Computed values

Calculations on a surface O atom (bonded to 3 Ti, and to Al of the adsorbate; level with the adsorbate-free surface's top heavy atom) beside reacted AlMe2(OiPr) (turned into C5H14AlO (with H from the slab, on O)) on (111) surface of TiN with a full oxygen overlayer where the next nitrogen layer would lie and hydrogen on every third oxygen atom (coverage 1.08 per nm²) with r2SCAN+rVV10 (remark: an idealized termination; other products may be lower) yield a shortest bond length O-Ti of 2.09 Å, a longest bond length O-Ti of 2.12 Å and a bond length O-Al (to the adsorbate) of 1.82 Å.

With r2SCAN+rVV10, we obtain for a surface O atom (bonded to 2 Ti, and to Mo of the adsorbate; level with the adsorbate-free surface's top heavy atom) beside intact adsorbed MoO2Cl2 on clean anatase TiO₂(101) (coverage 0.86 per nm²) (remark: partly dissociated, with a bond stretched by over 18%) a shortest bond length O-Ti of 1.96 Å, a longest bond length O-Ti of 2.06 Å and a bond length O-Mo (to the adsorbate) of 1.91 Å.